{"formula": "electron-induced dipolar dissociation of gaseous RuOF₄ into F⁻ and RuOF₃⁺", "xc": "ωB97M-V//ωB97X-D3(BJ)", "remark": "not checked against measurements", "thermochemical threshold at 0 K [eV]": 10.58}